{"formula": "NaSH", "sg": "P4/nmm", "xc": "PBE+D3(BJ)", "total energy with respect to the Pbcm structure [meV atom⁻¹]": 23.41}
{"formula": "WO3 (tungsten trioxide)", "sg": "Pm-3m", "xc": "DFT (PBE)", "total energy with respect to the Pbcm structure [meV atom⁻¹]": 31.93}
{"formula": "beta-PbO", "sg": "Pbcm", "case": "started as Pca21", "xc": "rev-vdW-DF2", "total energy with respect to the Pbcm structure [meV atom⁻¹]": 0.010}